- cubic Y2O3 (Ia-3), Al on Y's site next to interstitial H, charge +2, spin 1/2, on the Y site with 6 O at a mean 2.28 Å, about C1 symmetry, nucleus: Y with 6 O at 2.19 to 2.41 Å, 2.32 Å from the atom with the most spin: DD-PBE0 on HSE06 geometries (remark: the isotropic part lacks core polarization) isotropic hyperfine constant a of yttrium-89 5.53 MHz, Y-89 axial HFCC b (A∥ = a_iso + 2b) 0.23 MHz